PBEsol predicts that trigonal CoCuAl (space group P3m1) has a mean atomic volume of 11.9 Å³ per atom.

HSE06 gives monoclinic ordered Ge1.5Sn1.5N4 (space group Cc) a calculated bandgap energy of 2.23 eV.

PBEsol predicts that rhombohedral Na2VNO6 (space group R32) (remark: doubtful) has a me* of 7.67 mₑ.

PBE gives trigonal ZnGe2HfO5 (space group P3m1) (remark: doubtful: it includes the strain energy of another functional's geometry) an enthalpy of formation of -1.70 eV/atom.

r2SCAN predicts that hexagonal Cd2InAlO5 (space group P6_3/mmc) has a mean atomic volume of 13.1 Å³ per atom.

PBE+U gives GdSmCo17 (space group R3m) an enthalpy of formation of -0.08 eV/atom.

PBEsol predicts that tetragonal NiAg2Cu4 (space group I4mm) (at 16 GPa) has a mean atomic volume of 11.7 Å³ per atom.

PBE gives monoclinic ordered Sc0.75In0.25N (space group C2/c) a mean atomic volume of 11.9 Å³ per atom.